Simulation summary

Formula  System  Functional  Remark  Result
ScBr2 adsorbed on the ScSi (010) face terminated by scandium and silicon (c axis shortest, b axis longest)  -  rev-vdW-DF2  -  q_Bader(ads) -0.40 e; ΔΦ upon adsorption (1 adsorbate per 1.16 nm²) 0.63 eV; top harmonic vibrational frequency of the adsorbed species 278 1/cm
Mo(C6H6)2 adsorbed on bare θ-TaN(0001), ending in Ta  adsorbed as the whole molecule, 1.12 per square nanometre  r2SCAN+rVV10  partly dissociated, with a bond stretched by over 18%; the surface is metastable, as it has a lower form  total Bader charge summed over the adsorbate atoms, net of nuclear charge -2.98 e; adsorbate-induced work function change -1.81 eV
RuCp2 adsorbed on fluorinated rutile GeO2(110), with 5.6 terminal F and 5.6 bridging F per nm²  adsorbed as the whole molecule, 0.93 per square nanometre  r2SCAN+rVV10  the gap nearly closes, so it's sensitive to the cell and method  total Bader charge summed over the adsorbate atoms, net of nuclear charge 0.49 e; VL shift upon adsorption -2.32 eV; adsorbate magnetic moment, Hirshfeld spin analysis, magnitude 0.45 μB
CoCl2 adsorbed on Si-terminated CoSi2(111) precovered with 6.3 I per nm²  1.12 nm² cell  rev-vdW-DF2  the layer rearranges into a lower form than its reference  q_Bader(ads) -1.14 e; change in work function due to adsorption -0.03 eV; top harmonic vibrational frequency of the adsorbed species 281 1/cm
Si2H6 adsorbed on I-precovered Mo(110) with 5.3 I atoms per nm²  periodic surface cell of 1.12 square nanometres  rev-vdW-DF2  an adsorbed state may be short-lived; only a state on top of the layer, and a chemisorbed one may have been missed; it may split as it lands  q_Bader(ads) -0.02 e; change in work function due to adsorption 0.09 eV; top harmonic vibrational frequency of the adsorbed species 2160 1/cm
adsorbed N2H4 on chd-precovered (1.2 nm⁻²) Ru(10-15)  1.69 nm² cell, chd: 1,3-cyclohexadiene  rev-vdW-DF2  -  q_Bader(ads) 0.15 e; change in work function due to adsorption -0.69 eV; top harmonic vibrational frequency of the adsorbed species 3386 1/cm
SF6 adsorbed on hydroxylated bixbyite In2O3(111), with 3.4 bridging OH per nm²  coverage 0.56 per nm², intact  r2SCAN+rVV10  -  total Bader charge summed over the adsorbate atoms, net of nuclear charge -0.04 e; VL shift upon adsorption -0.08 eV
Ru/Si-terminated CsCl-type RuSi(110) precovered with 14.4 Si per nm², with SiH2 adsorbed  periodic surface cell of 0.97 square nanometres  rev-vdW-DF2  the surface itself rearranges  q_Bader(ads) 0.09 e; change in work function due to adsorption -0.05 eV; top harmonic vibrational frequency of the adsorbed species 2138 1/cm
N adatom on Al/Ru-terminated RuAl(110)  -  rev-vdW-DF2  -  q_Bader(ads) -1.11 e; ΔΦ upon adsorption (1 adsorbate per 1.01 nm²) 0.13 eV; top harmonic vibrational frequency of the adsorbed species 589 1/cm
CH3C(CH)O adsorbed on Al-terminated NiAl(100)  -  rev-vdW-DF2  -  q_Bader(ads) -1.65 e; ΔΦ upon adsorption (1 adsorbate per 1.0 nm²) -0.51 eV; top harmonic vibrational frequency of the adsorbed species 3055 1/cm
SiCl4 adsorbed on the Ni/Si-terminated (111) surface of NiSi precovered with Ni at 7.8 nm⁻²  periodic surface cell of 1.16 square nanometres  rev-vdW-DF2  -  q_Bader(ads) -0.02 e; change in work function due to adsorption -0.64 eV; top harmonic vibrational frequency of the adsorbed species 601 1/cm
OH on Al/Co-terminated CoAl(110) with 6.6 preadsorbed AlCl per nm²  periodic surface cell of 0.91 square nanometres  rev-vdW-DF2  -  q_Bader(ads) -0.84 e; change in work function due to adsorption -0.15 eV; top harmonic vibrational frequency of the adsorbed species 3593 1/cm
Zr(CH3NCH2)(N(CH3)2)3 adsorbed on Al-terminated D023-ZrAl3(110)  -  rev-vdW-DF2  -  q_Bader(ads) -1.45 e; ΔΦ upon adsorption (1 adsorbate per 2.45 nm²) -0.75 eV; top harmonic vibrational frequency of the adsorbed species 3046 1/cm
CH4 adsorbed on β-Si3N4(0001) with 6.0 Cl and 6.0 NH per nm²  coverage 0.67 per nm², intact  r2SCAN+rVV10  -  total Bader charge summed over the adsorbate atoms, net of nuclear charge 0.00 e; VL shift upon adsorption -0.02 eV
adsorbed Si(CH3)2(OC(CH3)(CHC(CH3)(O))) on platinum (111)  -  rev-vdW-DF2  -  q_Bader(ads) 0.59 e; ΔΦ upon adsorption (1 adsorbate per 1.69 nm²) -0.97 eV; top harmonic vibrational frequency of the adsorbed species 3067 1/cm
SiH3SiH2SiH2 adsorbed on Co/Si-terminated CoSi(100) precovered with 13.7 Si per nm²  1.17 nm² cell  rev-vdW-DF2  -  q_Bader(ads) 0.03 e; change in work function due to adsorption -0.02 eV; top harmonic vibrational frequency of the adsorbed species 2144 1/cm
pyridine adsorbed on Cu(100), with half a layer of Cl in fourfold hollows (c(2×2))  adsorbed as the whole molecule, 0.99 per square nanometre  r2SCAN+rVV10  -  total Bader charge summed over the adsorbate atoms, net of nuclear charge 0.01 e; adsorbate-induced work function change -0.03 eV
EtSH adsorbed on bare NiO(100)  coverage 0.73 per nm², intact  r2SCAN+rVV10  no Hubbard U  total Bader charge summed over the adsorbate atoms, net of nuclear charge 0.10 e; VL shift upon adsorption -0.48 eV; adsorbate magnetic moment, Hirshfeld spin analysis, magnitude 0.08 μB
WOF4 on Si-terminated tetragonal WSi2(112) at an initial Si adatom coverage of 14.5 × 10¹⁴ cm⁻²  periodic surface cell of 1.24 square nanometres  rev-vdW-DF2  an adsorbed state may be short-lived; the search may have missed a lower arrangement of the layer  q_Bader(ads) -0.24 e; change in work function due to adsorption 0.65 eV; top harmonic vibrational frequency of the adsorbed species 1000 1/cm
adsorbed CHCHCCH(O)CH2CHCC on Rh(100)  -  rev-vdW-DF2  -  q_Bader(ads) -1.21 e; ΔΦ upon adsorption (1 adsorbate per 1.16 nm²) -0.87 eV; top harmonic vibrational frequency of the adsorbed species 3004 1/cm
H* on Si-terminated PtSi(011) (b < a < c) pre-covered with 7.6 F nm⁻²  periodic surface cell of 1.58 square nanometres  rev-vdW-DF2  the surface itself rearranges; the layer rearranges into a lower form than its reference; an adsorbed state may be short-lived; the layer has a lower arrangement that the search missed; may include a further rebuilding of the surface  q_Bader(ads) 0.02 e; change in work function due to adsorption -0.04 eV; top harmonic vibrational frequency of the adsorbed species 2115 1/cm
Si3H8 on NiSi2(111) with Si termination and an Cl precoverage of 8.7 per nm²  periodic surface cell of 1.15 square nanometres  rev-vdW-DF2  the surface itself rearranges  q_Bader(ads) 0.02 e; change in work function due to adsorption 0.02 eV; top harmonic vibrational frequency of the adsorbed species 2163 1/cm
CHNH adsorbed on Al/Cu-terminated θ-CuAl2(101)  -  rev-vdW-DF2  -  q_Bader(ads) -1.20 e; ΔΦ upon adsorption (1 adsorbate per 1.41 nm²) -0.38 eV; top harmonic vibrational frequency of the adsorbed species 3340 1/cm
Si/Ti-terminated Ti5Si3(0001) with adsorbed Ti(CH2)Cl3  -  rev-vdW-DF2  the program warned about an electronic state  q_Bader(ads) -1.56 e; ΔΦ upon adsorption (1 adsorbate per 1.44 nm²) 0.09 eV; top harmonic vibrational frequency of the adsorbed species 2862 1/cm
adsorbed CH2CHCH on Ir(100)  -  rev-vdW-DF2  -  q_Bader(ads) -0.28 e; ΔΦ upon adsorption (1 adsorbate per 1.19 nm²) -0.66 eV; top harmonic vibrational frequency of the adsorbed species 3037 1/cm
SiH3SiHSiH3 adsorbate on RhSi(011) in the MnP structure type (axis setting b < a < c), Si-terminated and precovered with 12.6 Si atoms per nm²  periodic surface cell of 1.58 square nanometres  rev-vdW-DF2  the search may have missed a lower arrangement of the layer  q_Bader(ads) 0.05 e; change in work function due to adsorption -0.09 eV; top harmonic vibrational frequency of the adsorbed species 2162 1/cm
OH on Mo3Si(110) with Si termination and an O precoverage of 14.8 per nm²  periodic surface cell of 1.35 square nanometres  rev-vdW-DF2  the surface itself rearranges; the layer rearranges into a higher form than its reference, and a lower one may exist; the layer has a lower arrangement that the search missed  q_Bader(ads) -0.77 e; change in work function due to adsorption -0.33 eV; top harmonic vibrational frequency of the adsorbed species 3727 1/cm
Si3H8 adsorbed on Si-terminated NbSi2(10-12) precovered with 16.3 F per nm²  1.53 nm² cell  rev-vdW-DF2  the surface itself rearranges; the layer rearranges into a lower form than its reference; it may split as it lands; the layer has a lower arrangement that the search missed; may include a further rebuilding of the surface  q_Bader(ads) 0.15 e; change in work function due to adsorption -0.97 eV; top harmonic vibrational frequency of the adsorbed species 2212 1/cm
GaMe3 adsorbed on Ge(110), with one H on each top Ge atom  coverage 0.74 per nm², intact  r2SCAN+rVV10  -  total Bader charge summed over the adsorbate atoms, net of nuclear charge -0.04 e; VL shift upon adsorption 0.15 eV
SiH3N(CH3)2 adsorbate on a C54-type TiSi2(111) slab with Si termination and 4.4 preadsorbed CH3CH(CH3)O per nm²  periodic surface cell of 1.36 square nanometres  rev-vdW-DF2  the surface itself rearranges; the layer rearranges into a lower form than its reference; an adsorbed state may be short-lived; it may split as it lands; the search may have missed a lower arrangement of the layer  q_Bader(ads) 0.01 e; change in work function due to adsorption -0.04 eV; top harmonic vibrational frequency of the adsorbed species 3001 1/cm
InMe3 adsorbed on AlN(10-10), with one F on each top Al and one H on each top N  adsorbed as the whole molecule, 1.08 per square nanometre  r2SCAN+rVV10  -  total Bader charge summed over the adsorbate atoms, net of nuclear charge 0.04 e; VL shift upon adsorption -0.09 eV
adsorbed HCl on the Ni-terminated δ-phase Ni2Si(100) slab (lattice parameters b < a < c) with a preadsorbed H coverage of 11.5 nm⁻²  periodic surface cell of 1.05 square nanometres  rev-vdW-DF2  an adsorbed state may be short-lived  q_Bader(ads) 0.06 e; change in work function due to adsorption -0.69 eV; top harmonic vibrational frequency of the adsorbed species 2762 1/cm